Within DFT-HSE06, the L10 RhV(101) surface (8.7 Å thick film) is found to have a computed energy gap of 0.00 eV.

the CuSr2(100) surface in I4/mcm (11.4 Å thick film) was studied in DFT-PBEsol, where its computed energy gap equals 0.00 eV.

The (110) surface of Y2RuCo in Fm-3m (7.1 Å film) was studied in DFT-HSE06, where its computed energy gap equals 0.00 eV.

the InHg2CuSe4(010) surface in Cm (4.2 Å thick film) was studied in DFT-HSE06, where its computed energy gap equals 2.18 eV.